Calculated properties

formula & space group & functional & remark & result \\
\hline
orthorhombic Ba4 Ir2 O10 Zn1 & Cmc2_1 & HSE06 & - & computed E_g (direct) 1.09 eV \\
tetragonal Au1 K3 O2 & P4_2/mnm & r2SCAN & - & computed E_g (direct) 2.66 eV; computed energy gap including spin-orbit interaction 2.48 eV \\
Rb2NaMoOF5 & Fmm2 & HSE06 & - & computed E_g (direct) 2.16 eV \\
monoclinic Cl1 Np1 O4 P1 & C2/m & r2SCAN+U & - & computed E_g (direct) 2.16 eV; computed energy gap including spin-orbit interaction 2.04 eV \\
monoclinic Ge1 S1 Se1 & P2_1/c & GW (G0W0 from r2SCAN) & - & computed E_g (direct) 3.44 eV; quasiparticle renormalization factor Z at the VBM 0.76; quasiparticle residue at the bottom of the conduction band 0.78; computed energy gap including spin-orbit interaction 3.08 eV; computed SOC-corrected minimum direct gap 3.44 eV \\
trigonal Br6 Sm1 Sn1 Tl1 & P312 & r2SCAN+rVV10 & 4f levels left out & computed E_g (direct) 3.58 eV; computed energy gap including spin-orbit interaction 3.19 eV; computed SOC-corrected minimum direct gap 3.31 eV \\
trigonal Al2 Bi2 K2 O7 & P-3m1 & HSE06 & - & computed E_g (direct) 4.70 eV; computed energy gap including spin-orbit interaction 4.49 eV; computed SOC-corrected minimum direct gap 4.64 eV \\
K2Ba(SO4)2 & R-3m & HSE06 & - & computed E_g (direct) 7.81 eV; computed energy gap including spin-orbit interaction 7.82 eV \\
α-Sr3(PO4)2 & R-3m & GW (G0W0 from r2SCAN) & - & computed E_g (direct) 8.94 eV; quasiparticle renormalization factor Z at the VBM 0.81; quasiparticle residue at the bottom of the conduction band 0.87; computed energy gap including spin-orbit interaction 8.77 eV; computed SOC-corrected minimum direct gap 8.94 eV \\
Bi2MgO5 & Pbca & r2SCAN & - & computed E_g (direct) 1.00 eV; computed energy gap including spin-orbit interaction 0.98 eV \\
Rb2NiNp3O12 & C2/m & r2SCAN+U & - & computed E_g (direct) 1.47 eV; computed energy gap including spin-orbit interaction 1.00 eV \\
monoclinic Ca1 Ge4 O9 & C2 & GW (G0W0 from r2SCAN) & - & computed E_g (direct) 6.11 eV; quasiparticle renormalization factor Z at the VBM 0.78; quasiparticle residue at the bottom of the conduction band 0.85; computed energy gap including spin-orbit interaction 6.11 eV; computed SOC-corrected minimum direct gap 6.11 eV \\
orthorhombic Cu2 La1 O7 Ra2 Tl1 & Pmm2 & HSE06 & - & computed E_g (direct) 2.27 eV; computed energy gap including spin-orbit interaction 2.25 eV \\
triclinic C18H15ClN4O2 & P-1 & HSE06 & - & computed E_g (direct) 2.17 eV; computed energy gap including spin-orbit interaction 2.17 eV \\
triclinic Cu1 P1 S5 Ta1 & P-1 & HSE06 & - & computed E_g (direct) 1.06 eV; computed energy gap including spin-orbit interaction 1.05 eV; computed SOC-corrected minimum direct gap 1.05 eV \\
triclinic C28H34 & P-1 & r2SCAN+rVV10 & - & computed E_g (direct) 3.29 eV \\
orthorhombic Cu1 N1 Sr1 & Pnma & HSE06 & - & computed E_g (direct) 1.15 eV; computed energy gap including spin-orbit interaction 1.14 eV \\
monoclinic I6 Na1 U1 & C2 & HSE06 & - & computed E_g (direct) 1.79 eV \\
monoclinic B3 La1 O10 Yb4 & Cm & r2SCAN & - & computed E_g (direct) 0.07 eV; computed energy gap including spin-orbit interaction 0.00 eV \\
monoclinic Ir1 Ni1 O6 Zn2 & P2_1/c & HSE06 & - & computed E_g (direct) 1.43 eV \\
NaCoRuCl6 & C2 & HSE06 & - & computed E_g (direct) 2.05 eV \\
orthorhombic C10H10AgBF4N4S & P2_12_12 & HSE06 & - & computed E_g (direct) 4.02 eV; computed energy gap including spin-orbit interaction 3.94 eV \\
monoclinic K2 Pb1 S1 Se1 & P2_1/m & HSE06 & - & computed E_g (direct) 1.98 eV; computed energy gap including spin-orbit interaction 1.59 eV; computed SOC-corrected minimum direct gap 1.81 eV \\
triclinic C27H20Br2O3 & P1 & r2SCAN+rVV10 & - & computed E_g (direct) 2.80 eV \\